GFN1-xTB (tight binding) gives boron replacing silicon (next to 6 Si) in GeSi7 (R-3m, rhombohedral) (1 in every 28 substituted) a density of electronic states g(E) within roughly 0.4 eV on either side of the Fermi level of 0.729 states/eV per atom. BEEF-vdW gives zirconium replacing scandium in Lu2ScAlO6 (R3, rhombohedral) (1 in every 4 substituted) a net spin magnetic moment per cell of 0.999 μ_B and a largest local magnetic moment (spin contribution) of 0.241 μ_B. r2SCAN gives V3S4 (C2/m) (remark: not the ground state) a density of electronic states g(E) within roughly 0.2 eV on either side of the Fermi level of 0.285 states/eV per atom, a spin polarization near EF of 21.10 % and a largest local magnetic moment (spin contribution) of 1.816 μ_B. HSE06 gives the (11-20) surface of NbAu2 (P6/mmm) (9.2 Å film) an E_vac − EF of 5.0 eV.